Crystal & Symmetry & Case & Functional & Work function [eV] \\
\hline
Ga₂IrSc & No. 63 & (110) surface plane, 7.7 Å thick film & rMS-RPBEl & 3.36 \\
CoLa₂Ba & No. 160 & (112̄0) surface plane, 4.1 Å thick film & DFT-PBEsol & 2.68 \\
MgCa₂Ba & No. 99 & (110) surface plane, 11.6 Å thick film & optPBE-vdW & 2.82 \\
CuAuBa₂ & No. 160 & (112̄0) surface plane, 11.4 Å thick film & DFT-HSE06 & 2.52 \\
Al₂Sr₃Si₂ & No. 71 & (010) surface plane, 4.8 Å thick film & DFT-r2SCAN & 2.49 \\
PdTa₄ & No. 69 & (010) surface plane, 4.5 Å thick film & DFT-HSE06 & 4.55 \\
AgAuPt₂Sc₄ & No. 166 & (112̄0) surface plane, 9.3 Å thick film & DFT-PBEsol & 3.61 \\
TiHfSi & No. 129 & (001) surface plane, 14.5 Å thick film & HSEsol+SOC & 3.42 \\
Ir₈Fe & No. 139 & (100) surface plane, 8.1 Å thick film & DFT-PBEsol & 5.02 \\
Al₃TaTi₂ & No. 65 & (010) surface plane, 5.9 Å thick film & optB88-vdW & 4.22 \\
RhCo4Pt3 & C2/m & (010) surface, 6.6 Å film & GAM & 4.51 \\
GaCo₂Ir & No. 216 & (110) surface plane, 4.1 Å thick film & HSE12s & 4.54 \\
InCuTiMg & No. 99 & (110) surface plane, 6.4 Å thick film & DFT-HSE06 & 3.90 \\
Sn₄RhLa₂ & No. 38 & (110) surface plane, 8.1 Å thick film & DFT-HSE06 & 3.54 \\
InPt₂Y & - & (010)-cut slab, roughly 9 angstroms thick, using the ordered phase's crystallographic axes, outermost indium atoms replaced by aluminum & DFT-r2SCAN & 3.75 \\
Al₅CuNi₂ & No. 160 & (112̄0) surface plane, 4.2 Å thick film & HSE03 & 4.38 \\
AlCu₂Pt & No. 12 & (010) surface plane, 4.2 Å thick film & DFT-HSE06 & 4.19 \\
WCr & Imma & (001) surface, 12.8 Å film & HISS+SOC & 5.05 \\
Zr₃Sc₂N₄ & No. 164 & (101̄0) surface plane, 11.1 Å thick film & DFT-r2SCAN & 3.49 \\
Ti₄HfN₅ & No. 139 & (110) surface plane, 6.4 Å thick film & DFT-PBEsol & 2.77 \\
AlCuMg₂ & - & (0001)-cut slab, roughly 13 angstroms thick, using the ordered phase's crystallographic axes, outermost magnesium atoms replaced by cadmium & DFT-HSE06 & 3.52 \\
Sc8Te & P-62m & (10-10) surface, 21.7 Å film & vdW-DF2 & 3.59 \\
full-Heusler InCu₂Mn & - & (110) surface plane, 6.5 Å thick film & DFT-PBEsol & 4.58 \\
TcRb₂Cl₂Br₄ & No. 139 & (101) surface plane, 5.8 Å thick film & DFT-PBEsol & 5.10 \\